{"formula": "MgZn7Se8", "sg": "F-43m", "case": "Pd on Zn's site, an ordered alloy, on the 4b site with 4 Se neighbours at a mean 2.47 Å", "xc": "DD-RSH-CAM", "Pd–Se nearest-neighbour bond length for charge +1 [angstrom]": 2.48, "off-center displacement of Pd (charge state +1) [angstrom]": 0.04, "Pd–Se nearest-neighbour bond length for charge 0 [angstrom]": 2.48, "off-center displacement of Pd (charge state 0) [angstrom]": 0.10, "Pd–Se nearest-neighbour bond length for charge -1 [angstrom]": 2.51, "off-center displacement of Pd (charge state -1) [angstrom]": 0.04}
{"formula": "2H-molybdenum diselenide", "case": "Pd dopant on a Mo site (PdMo)", "xc": "DD-RSH-CAM", "Pd–Se nearest-neighbour bond length for charge +1 [angstrom]": 2.45, "off-center displacement of Pd (charge state +1) [angstrom]": 0.41, "Pd–Se nearest-neighbour bond length for charge 0 [angstrom]": 2.41, "off-center displacement of Pd (charge state 0) [angstrom]": 0.58, "Pd–Se nearest-neighbour bond length for charge -1 [angstrom]": 2.41, "off-center displacement of Pd (charge state -1) [angstrom]": 0.62}